Relaxed structures from a DFT study of interstitial O near the interface of Al2SiO5 on GaN(0001)

They can include metastable forms and reference structures, such as a clean host or a free molecule. Learned potentials proposed many of the starting structures, and made any amorphous part.

A periodic cell (Al30Ga75H4N75O77Si15, charge +2), relaxed in r2SCAN:
276
Lattice="11.4785 0 0 -0.4415 11.47 0 0.5053 -0.5656 23.5528" pbc="T T T"
N 0.438 1.638 0.017
N 10.286 7.835 0.049
N 7.24 8.599 0.022
N 0.995 10.129 0.024
N 2.692 3.944 0.119
N 8.074 5.543 0.071
N 9.372 10.857 0.061
Ga 8.459 0.716 0.485
Ga 5.392 1.48 0.476
Ga 7.58 3.723 0.541
Ga 4.549 4.514 0.515
Ga 3.639 7.529 0.514
Ga 5.854 9.826 0.541
Ga 2.227 2.095 0.562
Ga 10.685 2.999 0.619
Ga 1.383 5.321 0.558
Ga 9.875 5.996 0.591
Ga 6.708 6.827 0.602
Ga 0.581 8.331 0.641
Ga 2.824 10.525 0.561
Ga 8.937 9.067 0.702
Ga -0.345 11.356 0.69
N 8.473 0.684 2.473
N 5.393 1.441 2.469
N 2.276 2.089 2.489
N 7.598 3.733 2.516
N 4.53 4.496 2.517
N 1.421 5.3 2.54
N 3.622 7.547 2.523
N 5.851 9.876 2.516
N 2.761 10.591 2.532
N 10.7 2.975 2.578
N 9.834 6.027 2.561
N 6.727 6.804 2.567
N 0.564 8.321 2.579
N 8.949 9.087 2.623
N -0.355 11.356 2.613
Ga 2.734 3.931 2.708
Ga 6.719 0.181 3.156
Ga 3.652 0.891 3.157
Ga 0.518 1.675 3.204
Ga 8.916 2.462 3.159
Ga 5.834 3.218 3.152
Ga 11.151 4.758 3.2
Ga 8.051 5.522 3.166
Ga 4.953 6.289 3.153
Ga 1.892 7.061 3.216
Ga 10.276 7.808 3.217
Ga 7.16 8.59 3.185
Ga 4.09 9.327 3.157
Ga 1.004 10.105 3.214
Ga 9.343 10.884 3.204
O 2.601 3.439 4.67
N 6.72 0.195 5.124
N 3.655 0.86 5.134
N 8.942 2.466 5.123
N 5.838 3.236 5.123
N 8.051 5.527 5.136
N 4.996 6.35 5.125
N 7.168 8.614 5.144
N 4.094 9.339 5.129
N 0.496 1.649 5.168
N 11.157 4.767 5.158
N 1.868 7.145 5.173
N 10.269 7.831 5.174
N 0.987 10.14 5.172
N 9.345 10.882 5.156
N 2.866 4.46 5.466
Ga 11.53 -0.128 5.831
Ga 8.482 0.696 5.789
Ga 5.395 1.455 5.784
Ga 10.697 2.981 5.793
Ga 7.628 3.732 5.767
Ga 9.805 6.044 5.78
Ga 6.757 6.839 5.776
Ga 3.66 7.581 5.81
Ga 0.533 8.391 5.836
Ga 8.926 9.1 5.796
Ga 5.841 9.879 5.786
Ga 2.772 10.555 5.822
Ga 2.24 1.88 5.866
Ga 4.737 4.608 5.878
Ga 1.292 5.471 5.902
N 8.501 0.696 7.738
N 5.384 1.472 7.727
N 10.705 2.989 7.738
N 7.609 3.739 7.72
N 9.832 6.046 7.723
N 6.714 6.812 7.725
N 5.831 9.876 7.741
N 11.568 -0.087 7.792
N 2.31 2.209 7.755
N 4.548 4.536 7.792
N 1.415 5.316 7.811
N 3.65 7.571 7.753
N 0.567 8.375 7.788
N 8.936 9.101 7.75
N 2.75 10.619 7.784
Ga 6.723 0.202 8.349
Ga 8.053 5.542 8.325
Ga 3.659 0.919 8.432
Ga 0.51 1.704 8.415
Ga 8.942 2.478 8.384
Ga 5.85 3.238 8.402
Ga 2.761 4.026 8.387
Ga 11.131 4.765 8.403
Ga 1.898 7.101 8.439
Ga 10.273 7.832 8.38
Ga 7.162 8.595 8.373
Ga 4.079 9.338 8.442
Ga 9.348 10.876 8.432
Ga 4.961 6.319 8.451
Ga 0.99 10.151 8.492
N 8.076 5.556 10.246
N 6.713 0.233 10.269
N 8.953 2.497 10.339
N 5.822 3.268 10.333
N 11.164 4.761 10.336
N 10.308 7.82 10.318
N 7.149 8.577 10.312
N 3.64 0.922 10.386
N 0.507 1.702 10.362
N 2.745 4.012 10.352
N 4.942 6.276 10.393
N 1.902 7.07 10.354
N 4.073 9.308 10.389
N 9.313 10.867 10.405
N 0.981 10.18 10.497
Ga 2.291 2.216 10.899
Ga 7.607 3.802 10.874
Ga 9.829 6.048 10.886
Ga 6.727 6.787 10.918
Ga 5.846 9.893 10.908
Ga 8.44 0.721 10.972
Ga 5.407 1.467 10.957
Ga 10.698 3.01 11.004
Ga 1.437 5.307 10.981
Ga 0.581 8.334 10.974
Ga 8.912 9.035 11.007
Ga 11.489 -0.056 11.063
Ga 4.504 4.515 11.066
Ga 2.816 10.598 11.134
Ga 3.645 7.541 11.153
H 9.032 8.692 12.496
O 6.019 10.362 12.613
O 7.577 3.833 12.715
O 9.793 5.682 12.723
O 6.845 6.41 12.696
O 8.353 1.086 12.835
O 5.455 1.816 12.807
O 2.235 2.095 12.753
O 0.96 8.186 12.77
O 11.091 0.378 12.906
O 11.103 3.16 12.894
O 4.157 4.166 12.923
O 1.188 5.456 12.875
O 3.571 7.084 12.92
O 3.316 10.433 12.892
Al 7.115 2.261 13.418
Al 0.619 1.781 13.527
Al 11.141 4.835 13.51
Al 8.192 5.429 13.533
Al 3.866 2.241 13.617
Al 2.153 6.656 13.818
Al 9.51 0.183 13.891
O 8.139 10.09 14.019
Si 6.448 10.083 14.107
Si 0.55 8.829 14.198
Al 6.349 7.045 14.304
O 1.332 10.216 14.443
Si 2.873 10.795 14.389
Si 4.279 4.764 14.461
O 10.488 8.899 14.471
O 8.127 7.034 14.635
O 5.934 8.655 14.626
O 3.455 0.895 14.65
O 8.768 4.469 14.893
O 5.565 5.594 14.858
Al 8.838 8.63 14.868
O 7.116 2.405 15.085
O 4.088 3.251 15.145
O 2.949 5.512 15.112
O 1.152 7.548 15.095
O 6.476 -0.27 15.162
O 0.781 1.737 15.2
O 11.202 5.246 15.282
O 9.736 0.762 15.468
O 3.554 10.279 15.848
Si 9.771 4.758 16.049
Al 0.094 6.76 16.446
O 8.623 9.234 16.434
Al 1.065 0.839 16.587
Si 6.675 2.445 16.577
Al 5.61 -0.37 16.654
O 5.309 1.528 16.846
Al 3.634 2.403 16.762
O 10.111 3.383 16.898
O 0.755 10.59 16.88
Al 9.497 1.38 17.016
O 1.763 3.518 16.995
Al 2.773 5.047 16.975
O 9.699 6.123 16.964
O 6.617 3.898 17.224
O 2.691 0.987 17.31
O 1.46 6.187 17.428
O 11.151 8.159 17.404
Al 2.652 10.646 17.397
O 7.776 1.609 17.523
Al 0.239 3.251 17.749
O 3.894 6.624 17.684
O 6.709 6.802 17.719
O 4.009 3.895 17.753
Si 8.136 9.708 17.842
O 6.522 10.131 17.755
O 11.306 1.397 17.896
Si 0.385 9.433 17.974
O 9.355 -0.272 18.233
Al 8.429 6.749 18.222
O 2.021 9.067 18.197
O 4.206 10.816 18.219
Al 2.415 7.34 18.434
Si 5.32 6.914 18.508
Al 5.564 4.086 18.587
O 8.43 8.454 18.841
Al 10.74 0.146 19.246
O 11.323 4.095 19.233
Al 5.436 10.073 19.216
O 11.236 10.195 19.216
O 8.812 5.314 19.266
O 4.96 8.307 19.293
Al 7.536 1.716 19.37
O 9.154 2.543 19.447
O 5.395 5.593 19.539
O 6.197 2.817 19.642
Si 9.733 4.091 19.672
O 7.085 0.072 19.952
O 2.082 6.955 20.038
O 10.67 0.897 20.894
O 5.35 10.025 21.085
O 1.761 -0.378 21.282
O 7.657 1.952 21.338
O 1.42 2.554 21.29
O 10.079 3.819 21.304
O 2.331 4.716 21.311
O 9.393 7.284 21.286
O 6.363 7.49 21.328
O 8.049 9.859 21.335
O 4.606 2.614 21.428
Al 5.677 5.871 21.443
O 0.232 8.643 21.438
O 2.932 9.024 21.357
Al 9.426 2.134 21.529
Si 6.242 2.917 21.488
Al 0.444 4.22 21.491
O 6.693 4.467 21.503
O 0.299 6.022 21.454
Si 2.418 6.348 21.48
O 4.057 6.661 21.499
Al 4.616 8.425 21.493
Si 6.758 10.801 21.468
Al 0.821 0.973 21.714
Al 7.941 8.137 21.662
Al 3.042 3.195 21.789
Si 10.879 7.308 21.839
Si 1.522 9.583 21.794
H 4.105 0.283 22.496
H 8.55 4.986 22.603
H 9.874 10.218 22.595
N 7.184 -0.352 23.249
N 9.464 1.923 23.428
N 6.328 2.674 23.406
N 2.317 6.527 23.354
N 4.118 0.317 23.517
N 11.68 4.158 23.471
N 5.484 5.715 23.519
N 4.64 8.72 23.478

A periodic cell (Al30Ga75H4N75O77Si15, charge +2, net moment 2 μB), relaxed in r2SCAN:
276
Lattice="11.4785 0 0 -0.4415 11.47 0 0.5053 -0.5656 23.5528" pbc="T T T"
N 3.595 0.941 0.026
N 10.29 7.863 0.047
N 7.247 8.626 0.022
N 1.003 10.151 0.021
N 0.475 1.681 0.057
N 2.702 3.982 0.096
N 8.08 5.569 0.066
N 9.386 10.888 0.059
Ga 8.465 0.739 0.48
Ga 5.401 1.509 0.466
Ga 7.581 3.75 0.529
Ga 4.534 4.54 0.533
Ga 3.647 7.555 0.499
Ga 5.858 9.851 0.535
Ga 10.684 3.029 0.61
Ga 1.405 5.33 0.574
Ga 9.882 6.022 0.578
Ga 6.709 6.851 0.595
Ga 0.589 8.352 0.632
Ga 2.827 10.559 0.55
Ga 2.246 2.2 0.663
Ga 8.944 9.096 0.697
Ga -0.327 11.385 0.684
N 8.482 0.702 2.473
N 5.416 1.46 2.457
N 7.604 3.756 2.508
N 4.54 4.525 2.531
N 3.626 7.58 2.513
N 5.856 9.897 2.514
N 2.763 10.624 2.527
N 2.301 2.216 2.637
N 10.685 3.003 2.567
N 1.418 5.331 2.554
N 9.834 6.054 2.552
N 6.738 6.829 2.563
N 0.567 8.354 2.574
N 8.957 9.113 2.622
N -0.342 11.384 2.609
Ga 2.765 4.058 2.987
Ga 3.683 0.911 3.126
Ga 5.847 3.237 3.132
Ga 4.965 6.323 3.131
Ga 4.094 9.355 3.149
Ga 6.73 0.197 3.153
Ga 0.491 1.706 3.177
Ga 8.911 2.481 3.154
Ga 11.139 4.782 3.181
Ga 8.055 5.542 3.156
Ga 1.895 7.098 3.197
Ga 10.28 7.83 3.207
Ga 7.167 8.612 3.178
Ga 1.012 10.133 3.211
Ga 9.354 10.906 3.203
O 2.771 4.089 5.031
N 6.725 0.199 5.128
N 3.654 0.939 5.105
N 0.53 1.712 5.146
N 8.933 2.474 5.124
N 5.822 3.235 5.11
N 11.165 4.757 5.144
N 8.056 5.529 5.125
N 4.956 6.318 5.102
N 7.167 8.611 5.138
N 4.081 9.372 5.126
N 1.886 7.09 5.153
N 10.279 7.834 5.164
N 0.999 10.144 5.173
N 9.375 10.903 5.157
Ga 2.32 2.232 5.445
Ga 6.734 6.823 5.745
Ga 11.575 -0.087 5.819
Ga 8.492 0.696 5.783
Ga 5.399 1.458 5.779
Ga 10.689 2.983 5.785
Ga 7.609 3.744 5.753
Ga 4.607 4.566 5.758
Ga 1.38 5.365 5.785
Ga 9.819 6.046 5.764
Ga 3.659 7.593 5.78
Ga 0.555 8.368 5.812
Ga 8.933 9.107 5.778
Ga 5.841 9.877 5.776
Ga 2.763 10.621 5.81
N 2.437 2.709 7.333
N 8.508 0.687 7.738
N 5.366 1.451 7.735
N 10.7 2.966 7.742
N 7.587 3.729 7.709
N 4.561 4.565 7.691
N 1.419 5.352 7.713
N 9.842 6.021 7.707
N 6.732 6.807 7.697
N 3.657 7.545 7.728
N 8.927 9.071 7.733
N 5.835 9.868 7.735
N 11.521 -0.153 7.79
N 0.557 8.376 7.767
N 2.762 10.539 7.783
N 2.19 1.74 8.115
Ga 6.744 0.189 8.346
Ga 8.059 5.53 8.305
Ga 8.907 2.48 8.383
Ga 5.818 3.241 8.379
Ga 2.831 4.305 8.436
Ga 11.155 4.754 8.376
Ga 5.001 6.324 8.405
Ga 1.884 7.125 8.398
Ga 10.272 7.812 8.361
Ga 7.164 8.578 8.361
Ga 4.103 9.278 8.435
Ga 9.31 10.819 8.44
Ga 0.266 1.576 8.538
Ga 0.983 10.13 8.495
Ga 3.808 0.69 8.563
N 8.075 5.541 10.226
N 6.719 0.221 10.261
N 8.939 2.485 10.338
N 5.805 3.255 10.315
N 2.743 4.002 10.334
N 11.17 4.741 10.314
N 1.898 7.045 10.322
N 10.306 7.804 10.294
N 7.144 8.56 10.297
N 0.456 1.669 10.435
N 4.944 6.248 10.353
N 4.081 9.278 10.383
N 9.306 10.84 10.418
N 3.669 0.864 10.471
N 0.982 10.162 10.505
Ga 2.281 2.181 10.868
Ga 7.593 3.796 10.864
Ga 9.83 6.035 10.862
Ga 6.725 6.772 10.9
Ga 5.853 9.874 10.909
Ga 8.441 0.702 10.987
Ga 5.438 1.454 10.992
Ga 10.667 3.014 11.039
Ga 1.421 5.299 10.994
Ga 0.574 8.307 10.96
Ga 8.905 8.999 11.022
Ga 11.474 -0.107 11.121
Ga 4.512 4.504 11.076
Ga 3.644 7.507 11.127
Ga 2.82 10.531 11.187
H 9.014 8.625 12.495
O 6.04 10.402 12.595
O 2.228 2.11 12.726
O 7.579 3.835 12.706
O 9.793 5.681 12.7
O 6.836 6.399 12.677
O 8.37 1.093 12.844
O 5.476 1.828 12.823
O 0.956 8.172 12.755
O 11.095 0.358 12.942
O 11.085 3.159 12.911
O 4.15 4.153 12.917
O 1.174 5.442 12.876
O 3.566 7.03 12.886
O 3.334 10.296 12.922
Al 7.135 2.269 13.431
Al 0.622 1.785 13.531
Al 11.119 4.835 13.528
Al 8.195 5.437 13.522
Al 3.861 2.229 13.607
Al 2.156 6.638 13.813
Al 9.507 0.179 13.918
O 8.142 10.089 14.02
Si 6.452 10.091 14.09
Si 0.547 8.812 14.189
Al 6.338 7.041 14.283
O 1.319 10.202 14.44
Si 2.874 10.749 14.39
Si 4.275 4.751 14.459
O 10.486 8.855 14.47
O 3.458 0.852 14.582
O 8.111 7.029 14.625
O 5.921 8.656 14.578
O 5.565 5.583 14.841
O 8.819 4.473 14.862
Al 8.829 8.624 14.866
O 7.147 2.42 15.095
O 4.077 3.235 15.136
O 2.953 5.508 15.112
O 1.169 7.544 15.085
O 6.475 -0.271 15.154
O 0.815 1.771 15.199
O 11.217 5.263 15.292
O 9.752 0.77 15.484
O 3.554 10.273 15.858
Si 9.782 4.772 16.054
Al 0.104 6.778 16.445
O 8.623 9.233 16.432
Al 1.075 0.865 16.584
Si 6.692 2.46 16.584
Al 5.619 -0.355 16.651
O 5.32 1.548 16.838
Al 3.646 2.435 16.783
O 10.121 3.404 16.907
O 0.764 10.616 16.883
Al 9.507 1.376 17.032
O 1.781 3.538 17.024
Al 2.784 5.074 16.989
O 9.693 6.142 16.957
O 6.639 3.918 17.222
O 2.708 1.007 17.293
O 1.465 6.209 17.432
O 11.16 8.183 17.392
Al 2.66 10.665 17.4
O 7.787 1.622 17.533
O 4.037 3.928 17.745
O 3.895 6.645 17.691
O 6.708 6.82 17.721
Al 0.248 3.27 17.762
Si 8.145 9.72 17.84
O 6.532 10.151 17.752
O 11.319 1.416 17.904
Si 0.392 9.454 17.97
O 9.374 -0.262 18.234
Al 8.429 6.766 18.224
O 2.027 9.089 18.197
O 4.216 10.841 18.218
Al 2.417 7.363 18.444
Si 5.323 6.934 18.518
Al 5.59 4.118 18.589
O 8.434 8.47 18.844
O 11.329 4.116 19.242
Al 5.446 10.097 19.215
O 11.247 10.208 19.22
Al 10.755 0.161 19.26
O 8.818 5.332 19.265
O 4.963 8.333 19.292
Al 7.54 1.738 19.378
O 9.163 2.56 19.459
O 5.398 5.617 19.546
O 6.203 2.836 19.636
Si 9.74 4.112 19.68
O 7.099 0.09 19.947
O 2.075 6.986 20.045
O 10.685 0.916 20.91
O 5.36 10.05 21.082
O 1.758 -0.351 21.294
O 7.657 1.968 21.341
O 1.424 2.579 21.295
O 10.084 3.84 21.311
O 2.337 4.74 21.298
O 9.396 7.311 21.284
O 6.367 7.514 21.33
O 2.941 9.063 21.35
O 8.059 9.885 21.339
O 4.614 2.624 21.422
O 0.239 8.665 21.438
Al 9.43 2.154 21.524
Si 6.245 2.945 21.49
Al 0.453 4.245 21.493
O 6.706 4.488 21.495
Al 5.685 5.891 21.474
O 0.291 6.04 21.454
Si 2.43 6.369 21.478
O 4.063 6.691 21.498
Al 4.623 8.45 21.483
Si 6.767 10.825 21.465
Al 0.836 1.006 21.744
Al 7.943 8.162 21.661
Al 3.052 3.219 21.781
Si 10.882 7.331 21.835
Si 1.529 9.607 21.79
H 4.043 0.384 22.557
H 8.549 5.01 22.598
H 9.887 10.245 22.593
N 7.189 -0.327 23.246
N 9.467 1.945 23.423
N 6.326 2.706 23.41
N 2.322 6.544 23.355
N 11.693 4.186 23.478
N 5.488 5.738 23.516
N 4.643 8.753 23.473

A periodic cell (Al30Ga75H4N75O77Si15, charge +2, net moment 2 μB), relaxed in r2SCAN:
276
Lattice="11.4785 0 0 -0.4415 11.47 0 0.5053 -0.5656 23.5528" pbc="T T T"
N 3.58 0.927 0.023
N 10.279 7.852 0.046
N 7.23 8.61 0.025
N 0.992 10.134 0.017
N 9.366 10.872 0.048
N 0.456 1.668 0.055
N 2.685 3.967 0.093
N 8.065 5.56 0.068
Ga 8.45 0.727 0.473
Ga 5.385 1.497 0.468
Ga 7.562 3.741 0.526
Ga 4.511 4.525 0.543
Ga 3.632 7.542 0.505
Ga 5.843 9.837 0.536
Ga 10.663 3.023 0.596
Ga 1.394 5.313 0.58
Ga 9.869 6.011 0.577
Ga 6.691 6.836 0.601
Ga 0.578 8.336 0.634
Ga 2.814 10.547 0.552
Ga 2.23 2.185 0.658
Ga 8.928 9.081 0.695
Ga -0.346 11.364 0.665
N 8.463 0.69 2.463
N 5.399 1.451 2.459
N 10.654 3.002 2.546
N 7.58 3.75 2.504
N 4.508 4.507 2.547
N 3.61 7.566 2.522
N 5.839 9.883 2.514
N 2.751 10.614 2.528
N 2.274 2.192 2.63
N 1.41 5.307 2.567
N 9.82 6.044 2.551
N 6.716 6.814 2.569
N 0.558 8.335 2.578
N 8.938 9.095 2.617
N -0.364 11.354 2.586
Ga 2.741 4.021 3.013
Ga 6.714 0.184 3.147
Ga 3.666 0.904 3.129
Ga 0.446 1.686 3.131
Ga 8.884 2.472 3.14
Ga 5.828 3.228 3.137
Ga 4.944 6.307 3.142
Ga 11.124 4.771 3.181
Ga 8.04 5.532 3.156
Ga 1.881 7.076 3.209
Ga 10.267 7.819 3.206
Ga 7.149 8.598 3.179
Ga 4.077 9.343 3.154
Ga 0.999 10.119 3.205
Ga 9.333 10.889 3.19
N 6.71 0.188 5.118
N 3.642 0.942 5.112
N 0.433 1.68 5.067
N 8.893 2.469 5.106
N 5.806 3.235 5.113
O 2.736 3.994 5.118
N 11.157 4.751 5.143
N 8.049 5.527 5.125
N 4.934 6.297 5.115
N 7.149 8.597 5.138
N 4.066 9.364 5.134
N 9.346 10.882 5.142
N 1.877 7.055 5.169
N 10.273 7.83 5.162
N 0.994 10.135 5.168
Ga 2.217 2.131 5.455
Ga 6.718 6.812 5.749
Ga 11.544 -0.108 5.79
Ga 8.478 0.689 5.77
Ga 5.4 1.457 5.776
Ga 10.644 2.981 5.754
Ga 7.59 3.747 5.753
Ga 4.581 4.545 5.781
Ga 1.381 5.321 5.811
Ga 9.815 6.044 5.763
Ga 3.646 7.584 5.789
Ga 0.553 8.355 5.811
Ga 8.918 9.094 5.774
Ga 5.831 9.871 5.776
Ga 2.756 10.627 5.813
N 1.851 2.122 7.373
N 8.533 0.689 7.725
N 5.466 1.458 7.725
N 10.62 3.007 7.709
N 7.582 3.756 7.707
N 4.556 4.571 7.712
N 1.462 5.272 7.74
N 9.856 6.039 7.706
N 6.735 6.815 7.7
N 3.654 7.567 7.737
N 8.932 9.079 7.729
N 5.837 9.871 7.736
N 11.534 -0.142 7.764
N 0.581 8.379 7.766
N 2.767 10.635 7.789
N 2.807 2.356 8.17
Ga 6.787 0.18 8.345
Ga 8.071 5.546 8.306
Ga 0.24 1.629 8.422
Ga 8.879 2.491 8.377
Ga 5.835 3.26 8.388
Ga 11.157 4.758 8.373
Ga 5.003 6.341 8.412
Ga 1.89 7.1 8.4
Ga 10.285 7.828 8.357
Ga 7.169 8.585 8.363
Ga 4.093 9.313 8.436
Ga 9.33 10.828 8.428
Ga 1.002 10.156 8.484
Ga 3.898 0.761 8.57
Ga 2.879 4.287 8.563
N 8.089 5.559 10.228
N 6.742 0.234 10.262
N 0.519 1.708 10.325
N 8.961 2.499 10.333
N 5.82 3.276 10.328
N 11.189 4.766 10.311
N 1.903 7.068 10.324
N 10.319 7.823 10.288
N 7.162 8.581 10.301
N 4.962 6.275 10.362
N 4.091 9.299 10.383
N 9.332 10.863 10.403
N 3.697 0.885 10.476
N 2.771 4.073 10.457
N 1.002 10.188 10.488
Ga 2.321 2.22 10.867
Ga 7.616 3.81 10.866
Ga 9.844 6.054 10.859
Ga 6.743 6.795 10.903
Ga 5.866 9.891 10.911
Ga 8.465 0.718 10.981
Ga 5.466 1.471 11.002
Ga 10.708 3.026 11
Ga 1.424 5.34 11.034
Ga 0.583 8.338 10.95
Ga 8.928 9.023 11.016
Ga 11.508 -0.061 11.068
Ga 4.553 4.544 11.132
Ga 3.65 7.528 11.129
Ga 2.835 10.557 11.183
H 9.041 8.652 12.489
O 6.04 10.418 12.599
O 2.249 2.107 12.724
O 7.593 3.843 12.707
O 9.8 5.693 12.694
O 6.834 6.397 12.681
O 0.952 8.207 12.744
O 8.388 1.103 12.84
O 5.497 1.834 12.834
O 11.117 0.389 12.899
O 11.114 3.169 12.881
O 1.169 5.467 12.907
O 3.566 7.037 12.887
O 3.336 10.31 12.921
O 4.193 4.159 12.959
Al 7.155 2.277 13.436
Al 0.643 1.797 13.521
Al 11.114 4.839 13.534
Al 8.206 5.445 13.518
Al 3.882 2.239 13.617
Al 2.176 6.636 13.839
Al 9.533 0.185 13.898
O 8.156 10.101 14.009
Si 6.465 10.103 14.09
Si 0.556 8.828 14.183
Al 6.352 7.048 14.29
O 1.326 10.219 14.446
Si 2.882 10.761 14.391
Si 4.3 4.754 14.498
O 10.496 8.876 14.481
O 3.476 0.862 14.592
O 8.128 7.035 14.617
O 5.94 8.665 14.574
O 8.845 4.473 14.848
O 5.582 5.599 14.873
Al 8.839 8.634 14.859
O 7.16 2.427 15.101
O 2.968 5.508 15.133
O 1.178 7.557 15.081
O 6.489 -0.267 15.162
O 0.823 1.775 15.191
O 4.092 3.235 15.161
O 11.222 5.272 15.3
O 9.769 0.769 15.471
O 3.56 10.276 15.857
Si 9.787 4.776 16.058
Al 0.108 6.786 16.438
O 8.608 9.233 16.424
Al 1.077 0.875 16.583
Si 6.699 2.456 16.589
Al 5.622 -0.364 16.653
O 5.331 1.54 16.846
Al 3.663 2.424 16.793
O 10.117 3.409 16.915
O 0.764 10.625 16.885
Al 9.507 1.358 17.024
O 1.764 3.541 17.04
Al 2.774 5.066 17.007
O 9.683 6.143 16.96
O 6.636 3.912 17.229
O 2.71 1.009 17.296
O 1.46 6.215 17.434
O 11.154 8.19 17.38
Al 2.659 10.665 17.399
O 7.794 1.617 17.535
O 3.889 6.635 17.699
O 6.701 6.815 17.725
Al 11.714 3.27 17.777
O 4.029 3.918 17.759
Si 8.138 9.713 17.837
O 6.526 10.142 17.754
O 11.312 1.414 17.904
Si 0.389 9.456 17.965
O 9.372 -0.27 18.225
Al 8.422 6.761 18.224
O 2.023 9.087 18.193
O 4.212 10.837 18.22
Al 2.413 7.363 18.448
Si 5.316 6.926 18.524
Al 5.585 4.11 18.596
O 8.433 8.464 18.839
Al 5.439 10.089 19.218
O 11.242 10.204 19.218
Al 10.749 0.155 19.258
O 11.318 4.11 19.263
O 8.806 5.327 19.268
O 4.954 8.325 19.294
Al 7.531 1.727 19.381
O 9.149 2.556 19.475
O 6.192 2.823 19.636
O 5.393 5.609 19.551
Si 9.724 4.11 19.691
O 7.094 0.076 19.947
O 2.066 6.979 20.046
O 10.671 0.908 20.906
O 5.347 10.041 21.084
O 1.746 -0.361 21.296
O 7.638 1.953 21.346
O 1.409 2.568 21.292
O 10.065 3.838 21.322
O 2.325 4.728 21.292
O 9.384 7.299 21.287
O 6.352 7.5 21.333
O 2.931 9.055 21.345
O 8.044 9.868 21.341
O 4.598 2.609 21.419
O 0.225 8.657 21.435
Al 9.412 2.147 21.52
Si 6.228 2.931 21.494
Al 0.44 4.237 21.486
O 6.689 4.474 21.498
Al 5.669 5.878 21.48
O 0.287 6.035 21.455
Si 2.414 6.357 21.479
O 4.048 6.68 21.501
Al 4.61 8.439 21.485
Si 6.755 10.813 21.467
Al 0.821 0.995 21.742
Al 7.929 8.146 21.666
Al 3.037 3.206 21.779
Si 10.871 7.323 21.836
Si 1.518 9.595 21.787
H 4.032 0.368 22.554
H 8.534 5.003 22.6
H 9.857 10.227 22.581
N 7.173 -0.34 23.247
N 9.448 1.935 23.417
N 6.307 2.695 23.414
N 2.31 6.527 23.36
N 11.682 4.179 23.474
N 5.47 5.721 23.523
N 4.628 8.739 23.474
